Calculated properties

Crystal & Space group & Theory & Remark & Energy relative to the P3221 structure [meV/atom] \\
\hline
beta-HgS & F-43m & PET-MAD-S 1.6 (machine-learned potential) & doubtful: it includes the strain energy of another functional's geometry & 37.60 \\